{"compound": "NbRu", "space_group": "No. 166", "method": "DFT-PBE", "N(E) within ~0.2 eV of E_F [states/eV per atom]": 1.310, "mean carrier speed at the Fermi energy [10⁵ m/s]": 4.076, "E − E(CsCl-type) [meV per atom]": 226.7}
{"compound": "AuCuSn8", "space_group": "No. 21", "system": "+2% uniaxial strain parallel to [100]", "method": "DFT-r2SCAN", "remark": "doubtful", "N(E) within ~0.2 eV of E_F [states/eV per atom]": 0.433}